1. KCrF3 (space group C2/m): r2SCAN+U m$_{h}$* (⊥ ab plane) 4.5 m0, b-axis hole effective mass 5.3 m0, hole effective mass along [100] 42 m0
2. SrNi$_{2}$(AsO$_{4}$)$_{2}$·2H$_{2}$O (space group C2/m): r2SCAN+U b-axis hole effective mass 3.0 m0, m$_{h}$* along [101] 5.7 m0, effective mass of holes in a direction inclined at 12° to [10$\bar{1}$] 7.5 m0
3. C$_{13}$H$_{20}$ClGaN$_{2}$O$_{2}$ (space group P$\bar{1}$): r2SCAN+rVV10 b-axis hole effective mass 8.0 m0
4. Ca$_{2}$MnAs$_{2}$ (space group Ibam): r2SCAN meta-GGA b-axis hole effective mass 0.62 m0, hole effective mass along [100] 2.5 m0, hole effective mass along c 2.7 m0
5. C$_{11}$H$_{11}$Br$_{2}$NO$_{5}$ (space group P$\bar{1}$): r2SCAN+rVV10 effective mass of holes in a direction inclined at 5° to [1$\bar{1}$1] 4.3 m0, effective mass of holes in a direction inclined at 27° to [11$\bar{1}$] 16 m0
6. Li$_{2}$Fe(CO$_{3}$)(PO$_{4}$) (space group P$\bar{1}$): r2SCAN+U effective mass of holes in a direction inclined at 14° to [10$\bar{1}$] 17 m0, effective mass of holes in a direction inclined at 15° to [101] 30 m0
7. K$_{2}$UAs$_{2}$O$_{9}$ (space group Pmmn): r2SCAN meta-GGA b-axis hole effective mass 8.3 m0, hole effective mass along c 8.8 m0, hole effective mass along [100] 24 m0
8. RuS$_{3}$O$_{9}$ (space group Cc): r2SCAN meta-GGA hole effective mass at 15° from the c axis 11 m0, b-axis hole effective mass 20 m0, hole eff. mass (15° from bc-plane normal) 30 m0